Hg2GeTe4 in I-4; r2SCAN+rVV10; density ρ 7.17 g/cm3; formation energy ΔEcp relative to the most competing phases -17 meV atom⁻¹; cohesive energy 2.35 eV per atom
PbZr₃O₂ in C2/m; r²SCAN; net magnetic moment μ 0.00 Bohr magnetons per atom
BeMnAl2O6 in Pnma; a learned potential, at 300 K with vibrations, on a structure that the potential relaxed and DFT didn't; finite-temperature volume V at 300 K (MLIP, vibrations included) 8.48 Å³ per atom
PbPdSe in P2₁3; r²SCAN; formation enthalpy -0.44 eV per atom
Sc₂WN₄ in Pmma; r²SCAN; net magnetic moment μ 0.00 Bohr magnetons per atom
Lu₆Mo₂CrFe₉ in P3̄m1; r²SCAN; density ρ 10.06 g/cm3; cohesive energy 4.60 eV per atom; N(EF) 0.636 per eV per atom
MnGaPo₂ (0001) in P3̄m1, spin polarisation off; r²SCAN; E_surf 0.04 J/m2
AgBaGaSe₃ in Cmc2₁; the learned potential PET-MAD, at its own relaxed structure and not DFT's; volume after relaxation with a machine learning potential 26.48 Å³ per atom; formation energy ΔEf with structures relaxed and evaluated by a machine-learned interatomic potential -1.082 eV per atom; MLIP energy above competing phases (MLIP-relaxed structures) 115 meV atom⁻¹
MgTi₃C₂N₂ in R3̄m; r²SCAN; density ρ 4.58 g/cm3; formation energy ΔEcp relative to the most competing phases 33 meV atom⁻¹; cohesive energy 6.32 eV per atom; N(EF) 0.12 per eV per atom
LiV2O4 in Fd-3m, element: Li; the filling of voids (a learned potential's choice of filling); lithium atoms accommodated per host formula unit 1
FeSe in I-4m2; r²SCAN; maximum atomic magnetic moment μ_max 3.23 μB; saturation magnetic polarisation Js 0.00 T; energy gain of the FM state over the most stable alternative spin configuration -290.9 meV per magnetic atom
AcRhO₃ in Pnma; r²SCAN; density ρ 9.56 g/cm3; formation energy ΔEcp relative to the most competing phases -82 meV atom⁻¹; cohesive energy 5.85 eV per atom